Calculated properties

r²SCAN predicts that Mn2GeO4 (Pnma) has a net magnetization of 0.0 Bohr magnetons per atom. r2SCAN+rVV10 gives FeSbO4 (P21/c) a net magnetization of 0.0 Bohr magnetons per atom. r2SCAN+rVV10 gives AsIO₆ (R3) a net magnetization of 0.0 Bohr magnetons per atom. HSE predicts that K₄BeSb₂ (R3̄m) has a net magnetization of 0.0 Bohr magnetons per atom. GGA-PBE gives LaPtCuGe₂ (P4/nmm) a net magnetization of 0.0 Bohr magnetons per atom. r2SCAN+rVV10 predicts that Rb₂GeTe₅ (I4/mcm) has a net magnetization of 0.0 Bohr magnetons per atom. r2SCAN+U gives Fe₈O₉ (P3̄) a net magnetization of 0.0 Bohr magnetons per atom. PBE0 gives KIF4 (P4/mmm) a net magnetization of 0.0 Bohr magnetons per atom.